Task: estimate the DFT-r2SCAN result for orthorhombic Ir1 Mg1 Zn1 [Imma].
Answer: mass per unit volume 9.96 g cm⁻³, ΔE vs. competing phases -7 meV atom⁻¹, cohesive energy Ec 3.82 eV atom⁻¹ and total DOS at the Fermi energy 0.44 per eV per atom

Q: What does DFT-r2SCAN give for Hf9C6As4 [P-3m1]?
A: The mass per unit volume is 11.49 g cm⁻³, the ΔE vs. competing phases is 68 meV atom⁻¹, the cohesive energy Ec is 7.02 eV atom⁻¹ and the total DOS at the Fermi energy is 0.36 per eV per atom.

Q: What does DFT-r2SCAN give for triclinic Bi11 F1 Mn1 O29 S6 [P1]?
A: The mass per unit volume is 7.42 g cm⁻³, the ΔE vs. competing phases is 105 meV atom⁻¹ and the cohesive energy Ec is 4.07 eV atom⁻¹.

Q: What does DFT-r2SCAN give for monoclinic O12 Pb5 Tc2 [C2/c]?
A: The mass per unit volume is 6.10 g cm⁻³, the ΔE vs. competing phases is -5 meV atom⁻¹ and the cohesive energy Ec is 4.61 eV atom⁻¹.

Task: estimate the DFT-PBEsol result for tetragonal O1 Pd1 Si1 Th1 [P4/nmm].
Answer: mass per unit volume 9.53 g cm⁻³, ΔE vs. competing phases 154 meV atom⁻¹ and total DOS at the Fermi energy 0.49 per eV per atom

Task: estimate the DFT-r2SCAN result for tetragonal Ca1 Cd1 F6 Rb2 [P4/mbm].
Answer: mass per unit volume 4.20 g cm⁻³, ΔE vs. competing phases -2 meV atom⁻¹ and cohesive energy Ec 4.21 eV atom⁻¹

Q: What does r²SCAN+rVV10 give for K2Pb2Te3 [I213]?
A: The mass per unit volume is 5.87 g cm⁻³, the ΔE vs. competing phases is 16 meV atom⁻¹ and the cohesive energy Ec is 3.01 eV atom⁻¹.

Task: estimate the DFT-r2SCAN result for BaTiN2 [P3121].
Answer: mass per unit volume 4.95 g cm⁻³, ΔE vs. competing phases 46 meV atom⁻¹ and cohesive energy Ec 5.55 eV atom⁻¹

Q: What does DFT-r2SCAN give for Hf5BN3 [R-3m]?
A: The mass per unit volume is 13.00 g cm⁻³, the ΔE vs. competing phases is 137 meV atom⁻¹, the cohesive energy Ec is 7.20 eV atom⁻¹ and the total DOS at the Fermi energy is 0.43 per eV per atom.

Q: What does r²SCAN+rVV10 give for orthorhombic Be1 Ca2 P2 [Ibam]?
A: The mass per unit volume is 2.52 g cm⁻³, the ΔE vs. competing phases is -52 meV atom⁻¹ and the cohesive energy Ec is 4.24 eV atom⁻¹.

Task: estimate the DFT-r2SCAN result for B15C24N13 [P-6].
Answer: mass per unit volume 2.16 g cm⁻³, ΔE vs. competing phases 40 meV atom⁻¹ and cohesive energy Ec 7.15 eV atom⁻¹

Q: What does DFT-r2SCAN give for hexagonal Fe3 P2 Si1 Zr3 [P-62m]?
A: The mass per unit volume is 6.64 g cm⁻³, the ΔE vs. competing phases is -22 meV atom⁻¹, the cohesive energy Ec is 5.67 eV atom⁻¹ and the total DOS at the Fermi energy is 0.28 per eV per atom.

Task: estimate the r²SCAN+rVV10 result for orthorhombic Ru2 Sc4 Sn1 Sr1 [Cmcm].
Answer: mass per unit volume 5.38 g cm⁻³, ΔE vs. competing phases -7 meV atom⁻¹, cohesive energy Ec 5.07 eV atom⁻¹ and total DOS at the Fermi energy 0.29 per eV per atom

Q: What does DFT-r2SCAN give for monoclinic Co3 S5 Se1 [P2_1]?
A: The mass per unit volume is 5.23 g cm⁻³, the ΔE vs. competing phases is 19 meV atom⁻¹, the cohesive energy Ec is 3.92 eV atom⁻¹ and the total DOS at the Fermi energy is 0.27 per eV per atom.

Q: What does DFT-r2SCAN give for cubic potassium borofluoride (KBF4) [Ia-3d]?
A: The mass per unit volume is 2.26 g cm⁻³, the ΔE vs. competing phases is 64 meV atom⁻¹ and the cohesive energy Ec is 4.95 eV atom⁻¹.
Experimentally, KBF4 (orthorhombic, Pnma) has a density of 2.498 g/cm³.

Task: estimate the r²SCAN+rVV10 result for BAs [P63mc].
Answer: mass per unit volume 5.24 g cm⁻³, ΔE vs. competing phases 8 meV atom⁻¹ and cohesive energy Ec 4.80 eV atom⁻¹
Experiment gives BAs (zincblende, F-43m) a density of 5.22 g/cm³ (300 K).

Task: estimate the r²SCAN+rVV10 result for cubic Ac1 Se1 [Fm-3m].
Answer: mass per unit volume 8.17 g cm⁻³, cohesive energy Ec 5.44 eV atom⁻¹ and total DOS at the Fermi energy 0.567 per eV per atom

Task: estimate the r²SCAN+rVV10 result for tetragonal Al1 In1 Sb2 [I-42d].
Answer: mass per unit volume 5.05 g cm⁻³, ΔE vs. competing phases -2 meV atom⁻¹ and cohesive energy Ec 3.22 eV atom⁻¹

Task: estimate the r²SCAN+U result for tetragonal spinel CoV2O4.
Answer: mass per unit volume 4.99 g cm⁻³ and ΔE vs. competing phases -51 meV atom⁻¹
In experiments on CoV2O4 (spinel, Fd-3m), the density is 5.02 g/cm³ (X-ray density).

Task: estimate the DFT-r2SCAN result for tetragonal Al1 Pt8 [I4/mmm].
Answer: mass per unit volume 19.50 g cm⁻³, ΔE vs. competing phases -13 meV atom⁻¹, cohesive energy Ec 5.77 eV atom⁻¹ and total DOS at the Fermi energy 0.96 per eV per atom

Q: What does DFT-r2SCAN give for tetragonal Bi3 O2 Ti4 [P4/mmm] (treated as non-magnetic)?
A: The mass per unit volume is 7.26 g cm⁻³, the cohesive energy Ec is 4.73 eV atom⁻¹ and the total DOS at the Fermi energy is 0.827 per eV per atom.

Task: estimate the r²SCAN+rVV10 result for rhombohedral As4 C16 Hf15 Ti4 [R-3m].
Answer: mass per unit volume 10.70 g cm⁻³, cohesive energy Ec 7.61 eV atom⁻¹ and total DOS at the Fermi energy 0.269 per eV per atom

Task: estimate the r²SCAN+rVV10 result for Tl2GeSiTe4 [I-42m].
Answer: mass per unit volume 6.74 g cm⁻³, ΔE vs. competing phases 30 meV atom⁻¹, cohesive energy Ec 3.12 eV atom⁻¹ and total DOS at the Fermi energy 0.06 per eV per atom

Task: estimate the r²SCAN+rVV10 result for hexagonal Ga2 Li1 Sb1 Se2 [P6_3mc].
Answer: mass per unit volume 4.70 g cm⁻³, ΔE vs. competing phases 12 meV atom⁻¹ and cohesive energy Ec 3.40 eV atom⁻¹